Simulation summary

reduced-density amorphous InGaZnO<sub>4</sub> (ρ = 5.24 g cm⁻³), O atom (bonded to 1 Ga and 2 Zn at 1.80 to 1.92 Å), quenched structure 8, no defects by r2SCAN with semicore states (remark: such values missed their lab check; a learned potential made the glass) -> ¹⁷O NMR quadrupolar coupling parameter C_Q -4.32 MHz
the reaction CHCHC(C)O* → CCHC(C)O* + H* on Ru(10-15) by harmonic transition-state theory on r2SCAN+rVV10//rev-vdW-DF2 (remark: the same calculation in rev-vdW-DF2 missed its lab check on barriers) -> log10 of the rate constant of the forward reaction in s⁻¹ at 200 °C 10.7, log10 of the rate constant of the forward reaction in s⁻¹ at 300 °C 11.2, log10 of the rate constant of the forward reaction in s⁻¹ at 400 °C 11.5, log10 k<sub>b</sub> (s⁻¹ per site, unit coverages) at 300 °C 6.5